First-principles data

compound, space group, case, method, computed minimum direct band gap [eV]
MgCdZnO₃, P3m1, uniaxially strained by +1.5% along [1-100], GW (G0W0 from PBE), 2.085
Sn3SiC4, P-43m, "+1.5% biaxial strain in the (001) plane, other dimensions held", HSE06@PBE, 2.342